{"compound": "HfTe8VZr2", "space_group": "P2/m", "method": "rVV10", "softest optical mode frequency at q = 0 (negative if unstable) [cm⁻¹]": 24.39}
{"compound": "CdSe7Zn6", "space_group": "R3m", "method": "Stillinger-Weber (force field)", "softest optical mode frequency at q = 0 (negative if unstable) [cm⁻¹]": 29.32}